First-principles data

Task: estimate the Meep, on r²SCAN+rVV10 result for ScSbSe (space group P4/nmm, tetragonal).
Answer: wire grid polarizer contrast ratio at 193 nm 16.6 dB and wire grid polarizer transmission (193 nm) 28 %

Q: What does Meep, on r²SCAN give for Ca2AuN (space group Cmcm)?
A: The wire grid polarizer contrast ratio at 193 nm is 10.5 dB and the wire grid polarizer transmission (193 nm) is 24 %.

Task: estimate the Meep, on r²SCAN+U with the gap of HSE06 result for monoclinic LuNiO$_3$.
Answer: wire grid polarizer contrast ratio at 193 nm 11.4 dB and wire grid polarizer transmission (193 nm) 46 %

Task: estimate the Meep, on r²SCAN+rVV10 result for Hf$_2$SnSb$_3$ (space group P2$_1$/m, monoclinic).
Answer: wire grid polarizer contrast ratio at 193 nm 17.0 dB and wire grid polarizer transmission (193 nm) 35 %